DFT results

Ni2CuSn [Ama2] was studied in MACE-MPA-0 (machine-learned potential), where its shear modulus (Hill average) equals 52.01 GPa, its Young's modulus (Hill average) equals 138.8 GPa, its Poisson's ratio (Hill average) equals 0.334, its longitudinal speed of sound in a polycrystal equals 4.737 km/s, its transverse speed of sound in a polycrystal equals 2.363 km/s and its elastic Debye temperature equals 332.7 K.